DFT results

We ran r²SCAN+rVV10 on initially bare tetragonal SrTiO3(001), SrO-ended, after replacing 7.4 O per nm² by S (surface area of 1.21 nm² per cell) (remark: a rebuilt layer, which a real surface needn't reach) and found that its mean QTAIM (Bader) atomic charge in the starting surface, surface Ti subsequently bonded to 1 added S is 2.32 e, its q_Ti from Bader analysis, averaged over surface Ti with 1 bonded added S, after modification is 2.23 e, its average backbond length to O before the modification for surface Ti bound to 1 of the added S (intact backbonds only) is 1.958 Å and its dbb(Ti–O), mean over intact back bonds, after modification, surface Ti bonded to 1 added S is 1.951 Å.
We ran r²SCAN molecular dynamics on the recoil ejection of H2O from the surface of amorphous HfO2 with 6.7 OH per nm², then modified (added HCl: 0.8 per nm²) (1.911 eV center-of-mass recoil of H2O along the outward normal, with its O atom 0.73 Å below the highest atom and 1 O-Hf bond to the substrate, cell area 1.19 nm², T = 0 K, one trajectory) (remark: may be off, as the trajectory didn't conserve energy well; a learned potential made the glass) and found that its normal translational energy of H2O at t = 11.8 fs is 1.41 eV, its normal translational energy of H2O at t = 26.8 fs is 0.84 eV, its normal translational energy of H2O at t = 46.3 fs is 0.52 eV, its normal translational energy of H2O at t = 68.8 fs is 0.36 eV, its normal translational energy of H2O at t = 95.8 fs is 0.27 eV and its normal translational energy of H2O at t = 127.3 fs is 0.21 eV.